Computed values

At the r²SCAN+U and HSE06 level, Co3B7O13Cl (#161) shows a largest longitudinal e of 0.32 C/m², a largest longitudinal d of 1.7 pC/N, a largest shear d of 3.3 pC/N, a size of hydrostatic d of 0.9 pC/N, a largest longitudinal g of 24.5 mV m/N and a largest thickness coupling k2 of 0.7 %.

According to r²SCAN+rVV10 and r²SCAN, AsOF (Cc) has a largest longitudinal e of 0.83 C/m², a largest longitudinal d of 36.7 pC/N, a size of hydrostatic d of 14.8 pC/N, a largest longitudinal g of 500 mV m/N, a largest thickness coupling k2 of 27.8 % and a largest shear thickness coupling k2 of 17.0 %.

At the r²SCAN+U and HSE06 level, sodium cobalt carbonophosphate (Na3Co(CO3)(PO4)) (#4) shows a largest longitudinal e of 0.12 C/m², a largest longitudinal d of 1.2 pC/N, a largest shear d of 1.9 pC/N, a size of hydrostatic d of 0.8 pC/N, a largest longitudinal g of 20.4 mV m/N and a largest thickness coupling k2 of 0.2 %.

At the r2SCAN level, lanthanum tantalate (LaTaO4) (#36) shows a largest longitudinal e of 2.20 C/m², a largest longitudinal d of 15.4 pC/N, a largest shear d of 20.4 pC/N, a size of hydrostatic d of 4.5 pC/N, a largest longitudinal g of 55.7 mV m/N and a largest thickness coupling k2 of 8.2 %.

At the r²SCAN+rVV10 and r²SCAN level, Al4(P2S6)3 (#5) shows a largest longitudinal e of 0.10 C/m², a largest longitudinal d of 1.1 pC/N, a largest shear d of 3.0 pC/N, a size of hydrostatic d of 0.4 pC/N, a largest longitudinal g of 12.7 mV m/N and a largest thickness coupling k2 of 0.1 %.

According to r²SCAN+rVV10 and r²SCAN, ZnGa2Te2Se2 (#5) has a largest longitudinal e of 0.12 C/m², a largest longitudinal d of 1.9 pC/N, a largest shear d of 3.7 pC/N, a size of hydrostatic d of 0.2 pC/N, a largest longitudinal g of 19.0 mV m/N and a largest thickness coupling k2 of 0.2 %.

At the r²SCAN+rVV10 and r²SCAN level, MgInAlSe4 (I-4) shows a largest longitudinal e of 0.26 C/m², a largest longitudinal d of 5.1 pC/N, a largest shear d of 10.7 pC/N, a size of hydrostatic d of 0.0 pC/N, a largest longitudinal g of 67.8 mV m/N and a largest thickness coupling k2 of 1.3 %.

At the r²SCAN+U and HSE06 level, ScHfWO6 (#102) shows a largest longitudinal e of 0.28 C/m², a largest longitudinal d of 0.8 pC/N, a largest shear d of 1.5 pC/N, a size of hydrostatic d of 1.3 pC/N, a largest longitudinal g of 2.7 mV m/N and a largest thickness coupling k2 of 0.1 %.

At the r²SCAN+rVV10 and r²SCAN level, Ba2BiAlS5 (#36) shows a largest longitudinal e of 0.28 C/m², a largest longitudinal d of 4.6 pC/N, a largest shear d of 8.8 pC/N, a size of hydrostatic d of 2.1 pC/N, a largest longitudinal g of 37.4 mV m/N and a largest thickness coupling k2 of 0.4 %.

According to r2SCAN, orthorhombic zinc silicon nitride has a largest longitudinal e of 0.73 C/m², a largest longitudinal d of 2.2 pC/N, a largest shear d of 3.3 pC/N, a size of hydrostatic d of 0.3 pC/N, a largest longitudinal g of 24.5 mV m/N and a largest thickness coupling k2 of 1.3 %.

At the r2SCAN level, silver(III) oxide (Ag2O3) (#43) shows a largest longitudinal e of 0.32 C/m², a largest longitudinal d of 3.8 pC/N, a largest shear d of 8.6 pC/N, a size of hydrostatic d of 1.2 pC/N, a largest longitudinal g of 30.7 mV m/N and a largest thickness coupling k2 of 0.7 %.

According to r2SCAN, AgCu2PS4 (#121) has a largest longitudinal e of 0.33 C/m², a largest longitudinal d of 5.2 pC/N, a largest shear d of 11.8 pC/N, a size of hydrostatic d of 0.0 pC/N, a largest longitudinal g of 57.1 mV m/N and a largest thickness coupling k2 of 1.0 %.

According to r²SCAN and HSE06, CuZnW2O8 (#1) has a largest longitudinal e of 1.65 C/m², a largest longitudinal d of 25.5 pC/N, a largest shear d of 30.3 pC/N, a size of hydrostatic d of 14.6 pC/N, a largest longitudinal g of 144 mV m/N and a largest thickness coupling k2 of 15.6 %.

At the r2SCAN level, GePN3 (#4) shows a largest longitudinal e of 0.44 C/m², a largest longitudinal d of 3.1 pC/N, a largest shear d of 7.0 pC/N, a size of hydrostatic d of 0.3 pC/N, a largest longitudinal g of 38.8 mV m/N and a largest thickness coupling k2 of 1.0 %.

According to r2SCAN, K5Pr4Si4O16F (#82) has a largest longitudinal e of 0.05 C/m², a largest longitudinal d of 0.7 pC/N, a largest shear d of 5.4 pC/N, a size of hydrostatic d of 0.0 pC/N, a largest longitudinal g of 7.9 mV m/N and a largest thickness coupling k2 of 0.0 %.

According to r²SCAN+U and HSE06, SrCoRuO6 (#149) has a largest longitudinal e of 0.32 C/m², a largest longitudinal d of 4.1 pC/N, a largest shear d of 9.6 pC/N, a size of hydrostatic d of 0.0 pC/N, a largest longitudinal g of 29.5 mV m/N and a largest thickness coupling k2 of 0.3 %.